Nb2O5 in the amorphous state, one H2 molecule, at one cell's limiting aperture, a ring window of 6 Nb and 6 O atoms, centered 2.03 Å from the closest atom of the undeformed glass, nearest contact H–O 2.04 Å
functional: r²SCAN+rVV10
remark: not checked against measurements; a learned potential made the glass
activation energy of permeability (peak of the lowest-barrier path across the glass, gas-phase reference): 0.80 eV
E_TS − E_min for diffusion (TS: highest point of the easiest path through the glass, min: lowest-energy site): 0.87 eV
zero-point contribution to the permeation barrier: 0.16 eV

alumina (space group R-3c), (11-20) cleavage, α-Al2O3 structure type, two oxygen-terminated surfaces, bulk layer spacing 0.54 Å at the cut
functional: HSE06 on r²SCAN geometries
remark: not checked against measurements
relaxed cleavage energy (sum over both faces, 1×1 cell): 4.24 J/m²

Gd-doped polar orthorhombic Hf0.5Zr0.5O2 (Pca2₁) with Gd on 6.25% of cation sites and charge-compensating vacancies on 1.56% of O sites, lattice-matched to the polar phase's (111) plane under -1% biaxial strain, own minimum-energy orientation, cation disorder from a single Hf15Zr15Gd2O63 SQS
functional: HSE06 on r²SCAN+rVV10 geometries
remark: not checked against measurements
film energy relative to the polar orthorhombic phase (Pca2_1) film: 0.0 meV per formula unit

Si(111) surface with each outermost Si atom capped by one H atom, Si atom (in C3H9Si; bonded to 3 C, and to Si of the surface) of the adsorbed product of the step Si-H* + SiMe3(NMe2) → Si-SiMe3* + HNMe2, adsorbed at an areal density of 0.87/nm²
functional: r²SCAN ΔSCF on r²SCAN+rVV10 geometries
remark: not checked against measurements; the product may have lower forms
Si 2p3/2 BE shift relative to gas-phase TMSDMA (Si bonded to N and 3 C): -1.29 eV
initial-state part of the Si 2p3/2 shift (relative to Si bonded to N and 3 C in gaseous SiMe3(NMe2)): 0.65 eV
final-state (screening) part of the Si 2p3/2 shift (relative to Si bonded to N and 3 C in gaseous SiMe3(NMe2)): -1.94 eV

gas-phase dissociative electron attachment e⁻ + AlHEt2 → AlHEt + C2H5⁻
functional: r²SCAN-D4//ωB97X-D3(BJ)
remark: not checked against measurements
thermodynamic threshold (T = 0 K): 3.38 eV

Cu(111) under a methylated silica monolayer that faces it with 4 metal-bound oxygens per Si8O12 cell, low-k model surface
functional: r²SCAN+rVV10
remark: not checked against measurements; an idealized interface
energy gained as the hydroxylated monolayer bonds to the metal and releases H2 (positive if favorable): 0.386 J/m²

IGZO (space group P2/m), hydrogen at an interstitial site paired with a missing oxygen atom, Ga and Zn ordered in rows, charge +1, Cs symmetry, local vibrational mode: the highest of 3, mainly a stretch of Ga-H
functional: DFT (r2SCAN)
harmonic vibrational frequency: 1172 cm^-1
harmonic vibrational frequency (84-site supercell, single k-point): 1156 cm^-1
harmonic wavenumber with deuterium substituted for the hydrogen atom of the defect: 846 cm^-1

WF6* + H* → WF5* + HF* on Si-terminated tetragonal WSi2(112)
functional: harmonic transition-state theory on optB88-vdW//rev-vdW-DF2
remark: the same calculation in rev-vdW-DF2 missed its lab check on barriers; only an estimate, as no saddle converged; further bonds break past the saddle
base-10 logarithm of the per-site forward rate constant in s⁻¹ at 200 °C and unit coverages: -5.5
base-10 logarithm of the per-site forward rate constant in s⁻¹ at 300 °C and unit coverages: -2.5
base-10 logarithm of the per-site forward rate constant in s⁻¹ at 400 °C and unit coverages: -0.4
log10 of the reverse rate constant in s⁻¹ at 300 °C, per site at unit coverages: 5.1

a shorted capacitor of tetragonal (P4mm) KNbO3 (001) between Co-ended CoAl(001) electrodes, 17 cation planes thick, ending in NbO2, CsCl-type CoAl strained to fit the film, abrupt single-domain model, planes counted from the interface that the polarization points away from
functional: r²SCAN+rVV10
remark: not checked against measurements
local density of states at the Fermi energy in cation plane 13: 0.0071 per eV per cation
local density of states at the Fermi energy in cation plane 14: 0.00032 per eV per cation
local density of states at the Fermi energy in cation plane 15: 0.029 per eV per cation
local density of states at the Fermi energy in cation plane 16: 0.0023 per eV per cation
local density of states at the Fermi energy in cation plane 17: 0.091 per eV per cation

Ru in place of one Al atom 4.0 Å below the Al-terminated Al3Ti(110) surface
functional: RPBE on rescaled rev-vdW-DF2 geometries
remark: the same calculation in rev-vdW-DF2 missed its lab check on pure metals
E_sub (Ru replacing Al, solid Ru and Al as references): 0.71 eV

hydroxylated monoclinic ZrO2(-111) with 4.5 bridging OH nm⁻², tetrakis(dimethylamido)hafnium adsorbed on a full inhibitor layer of ethanol (bound by EtOH + OH* → C2H5O* + H2O; 4.5 per nm²), at a gas pressure of 10 Pa, in a 1.33 nm² simulation cell
functional: transition-state theory on HSE06-D3(BJ)//r²SCAN+rVV10
remark: not checked against measurements; with estimated vibrations
lg θ_eq for molecular adsorption at 250 °C, with no reactions considered: -9.1

gas-phase dissociation Zr(NH2)(NMe2)2⁺ → Zr(NH2)(NMe2)⁺ + NMe2
functional: ωB97M-V//ωB97X-D3(BJ)
remark: not checked against measurements
dissociation energy D_0: 4.26 eV

the product complex of the gas-phase ligand exchange Ga(CH3)3 + AlCl3 → Ga(CH3)2Cl + Al(CH3)Cl2, singlet
functional: ωB97X-D3(BJ)
d(Ga–C) for the bond broken by the reaction: 4.41 Å
MBO(Ga–C) for the bond broken during the reaction: 0.00
d(Al–Cl) for the bond broken by the reaction: 2.25 Å
MBO(Al–Cl) for the bond broken during the reaction: 0.73
separation of the gallium and chlorine atoms between which the reaction forms a bond: 2.40 Å
Mayer bond order of the Ga–Cl bond formed in the reaction: 0.47

a free-standing (100) film of 4 cation layers cut from monoclinic (P21/c) Hf0.5Zr0.5O2, Hf and Zr in alternate planes, bare
functional: r²SCAN+rVV10
remark: not checked against measurements
out-of-plane distance between metal-ion layers 1 and 2, numbered from each free surface and averaged over the two: 2.198 Å
out-of-plane distance between metal-ion layers 2 and 3, numbered from each free surface and averaged over the two: 2.801 Å

amorphous SiO2 with 4.1 OH groups/nm², surface O atom (bonded to Si, and to Zr of the adsorbate; accepting 2 H bonds from O; 0.4 Å below the adsorbate-free surface's top heavy atom; one of 2 alike) beside reacted Zr(NMe2)4 (turned into C8H26N4Zr (with H2 from the slab, on O)), adsorbed at an areal density of 0.69/nm²
functional: HSE06 ΔSCF on r²SCAN+rVV10 geometries
remark: its lab check passed, but had no case like this; one small patch, and a learned potential made the glass; the surface is metastable, as it has a lower form; other products may be lower
O 1s core ionization energy (relative to the vacuum level of the surface with no adsorbate, calibrated using one experimental peak): 536.00 eV
O 1s core-level shift with respect to the substrate line: -2.17 eV

amorphous HfO2 with 6.7 OH/nm², reaction Hhfac → hfac* + H* (by O-H scission; Hhfac = hexafluoroacetylacetone (enol)), lateral cell area: 1.19 nm²
functional: rev-vdW-DF2//r²SCAN+rVV10
remark: not checked against measurements; one patch of a glass that a learned potential made
ΔE_rxn (separated reactants → adsorbed products): -1.44 eV

bare Ru(0001), isopropoxodimethylaluminium adsorbed on a full inhibitor layer of butanethiol (bound by BuSH → C4H9S* + ½ H2; 5.7 per nm²), 1.57 nm² cell
functional: r²SCAN+rVV10
remark: not checked against measurements
molecular E_ads, negative for exothermic adsorption: -0.46 eV

Ca-doped polar orthorhombic ZrO2 (Pca2₁) with Ca on 3.12% of cation sites and charge-compensating vacancies on 1.56% of O sites, Zr31CaO63 SQS (one configuration), (111) film strained biaxially by -1%, collective polarization reversal, o-t-o path
functional: DFT (r2SCAN)
remark: the same calculation in r2SCAN+rVV10 missed its lab check; real films switch at far lower fields
forward intrinsic coercive field (maximum-slope estimate from the switching path): 7.4 MV/cm
intrinsic E_c from the steepest slope of the path (backward): 5.7 MV/cm

Ir (space group Fm-3m), free-standing 0.89 nm thick (111) film, 4 atomic layers
functional: DFT (r2SCAN)
relaxed d_1,2 (top layer = 1): 2.184 Å
relaxed d_2,3 (top layer = 1): 2.195 Å
relaxed d_3,4 (top layer = 1): 2.184 Å

pair of neutral B and Tc atoms in vacuum, collision treated classically, repulsive wall only, lowest state found, as a function of relative translational energy
functional: scalar-relativistic MP2
remark: not checked against measurements
momentum-transfer cross section at 100 eV: 2.31 Å²
momentum-transfer cross section at 300 eV: 1.33 Å²
momentum-transfer cross section at 1000 eV: 0.610 Å²
momentum-transfer cross section at 3000 eV: 0.263 Å²

elementary step CH3CN* → CH2CN* + H* at the N/Ti-terminated (100) surface of TiN
functional: harmonic transition-state theory on r²SCAN+rVV10//rev-vdW-DF2
remark: the same calculation in rev-vdW-DF2 missed its lab check on barriers
log10(k_f/s⁻¹) at 200 °C: 2.7
log10(k_f/s⁻¹) at 300 °C: 4.3
log10(k_f/s⁻¹) at 400 °C: 5.4
log10 of the reverse rate constant in s⁻¹ at 300 °C, per site at unit coverages: 2.2
common logarithm of the reaction probability per molecule striking the surface from the gas at 300 °C: -4.8

amorphous indium gallium oxide with an atomic In:Ga ratio of 1:2, In atom (neighbours O at 2.12, 2.14, 2.15 and 2.31 Å; nearest metal Ga at 3.00 Å; 2.0 Å from the defect) with the most spin in its sphere at an O vacancy (charge +1; the missing O was bonded to 1 In and 3 Ga; nearest metals In at 2.0 Å, Ga at 2.1 Å, Ga at 2.2 Å, Ga at 2.4 Å and Ga at 3.1 Å)
functional: LAK on r²SCAN geometries
remark: a learned potential made the glass; this form is never the stable one in HSE06
s-orbital spin population in the atom's PAW sphere: 0.163 electrons
p-orbital spin population in the atom's PAW sphere: 0.068 electrons
d component of the site-projected spin magnetisation (PAW sphere): 0.002 electrons

the gas-phase dissociation n-C4F9⁺ → C2F5 + C2F4⁺, parent molecule: nonafluorobutyl radical
functional: ωB97M-V//ωB97X-D3(BJ)
remark: not checked against measurements
dissociation energy D_0: 2.49 eV

CH3NHCHCH2 adsorbed on CoSi(100) exposing both Co and Si atoms
functional: r²SCAN+rVV10//rev-vdW-DF2
remark: the same calculation in rev-vdW-DF2 missed its lab check; the slab's lower magnetic state isn't used
adsorbate binding energy (negative = attractive): -2.03 eV
ΔE_form with CH4, NH3 and H2 gases as the energy reference: 2.03 eV